compound & space group & theory & calculated VBM–CBM gap [eV] \\
\hline
ordered Zr$_{0.875}$Ti$_{0.125}$OSe & R3 & r2SCANh & 2.37 \\